## H/Ru(10-15) (EtCp precoverage 2.4 nm⁻²), slab cell with a surface area of 1.69 nm²
r2SCAN+rVV10//rev-vdW-DF2 results
remark: the same calculation in rev-vdW-DF2 missed its lab check on clean surfaces; the clean surface's cell may differ in width
ΔΔE_ads vs. clean surface (positive = weaker binding): 0.14 eV